Simulation summary

Task: estimate the GGA-PBEsol result for TaNb₂C₃ [C2/m] (C2/m order with 39% unlike pairs).
Answer: atomic volume 11.0 Å^3/atom

Q: What does rVV10 give for W₃MoO₈ [P-6m2]?
A: The atomic volume is 11.7 Å^3/atom.